{"formula": "rearranged configuration of a-InGaZnO4 with surface OH after HCl adsorption at 5.2 molecules/nm²", "case": "1.16 nm² surface cell", "xc": "r²SCAN+rVV10", "remark": "a rebuilt layer, which a real surface needn't reach; one patch of a glass that a learned potential made", "⟨q_Bader⟩ before modification, lifted surface O bonded to 1 added H [e]": -1.24, "post-modification mean Bader charge, lifted surface O bonded to 1 added H [e]": -1.22}
{"formula": "rearranged configuration of clean monoclinic HfO2(001) after HCl adsorption at 0.9 molecules/nm²", "case": "1.05 nm² surface cell", "xc": "r²SCAN+rVV10", "mean QTAIM (Bader) atomic charge in the starting surface, surface Hf subsequently bonded to 1 added Cl [e]": 2.66, "average Bader charge on surface Hf atoms with 1 added Cl, after surface modification [e]": 2.68, "average initial length of the Hf–O back bonds left unbroken by the modification, for surface Hf atoms that bond to 1 added Cl [Å]": 2.083, "mean interatomic distance along intact Hf–O back bonds in the modified surface, for surface Hf binding 1 added Cl [Å]": 2.122}